Computed values

According to MACE-MPA-0 (machine-learned potential), Ga2B2AsSb3 in Pm has a shear modulus (Hill average) of 33.41 GPa, a Young's modulus (Hill average) of 86.41 GPa, a Poisson's ratio (Hill average) of 0.293, a Vickers hardness (empirical estimate) of 5.045 GPa, a longitudinal speed of sound in a polycrystal of 4.523 km/s and a transverse speed of sound in a polycrystal of 2.446 km/s.